First-principles data

dimerized Ge(100) (2×1) with a single Cl chemisorbed on every dimer atom, recoil ejection of GeCl from the surface, kick 25° from the outward normal at a random open azimuth to the group GeCl as a whole, which has 3 Ge-Ge bonds to the surface and whose Ge lies 2.03 Å below the highest atom, 1.28 nm² cell at 0 K
functional: r2SCAN meta-GGA
remark: Bader's method divides the host's own bonds unreliably
Bader effective charge of the struck germanium atom before momentum transfer: 0.48 e
average net atomic charge (Bader) per Ge atom bonded to it before the recoil is applied: 0.15 e